Computed values

ZnS [P3m1, no. 156] by DFT (PBEsol) → lowest zone-center optical phonon frequency (negative if imaginary) 11.88 1/cm
LiNbCoAl [F-43m, no. 216] by DFT (PBEsol) (remark: doubtful) → total (electronic + ionic) dielectric constant 46.1
Sr2CuF6 [Cmce], -0.5% uniaxial strain along [100] by r2SCAN meta-GGA → magnetization M 0.11 μB/atom
SrPd₅Ge₂ [Immm, no. 71], biaxially strained by +1.2% in the (001) plane by r2SCAN meta-GGA → average volume per atom 18.1 Å^3/atom
YbPt5 [Cm], -2% biaxial strain in the (001) plane by SevenNet-l3i5 (machine-learned potential) (remark: doubtful: the cells may differ in a second way, such as a distortion that only some of them made, so their differences needn't come from the stated change) → average volume per atom 17.8 Å^3/atom
Tl₂PbZn₂S₄ [C2/m, no. 12] by B3LYP → theoretical smallest valence-to-conduction band gap at the same k-point 2.600 eV
Hf₃Sn₂ [P4/mbm, no. 127] by SevenNet-l3i5 (machine-learned potential) (remark: without LO-TO splitting) → top zone-centre optical mode 212 1/cm
SbOCl [P4/nmm, no. 129] by HSE06+BSE → 589 nm refractive index with excitonic contributions included 2.785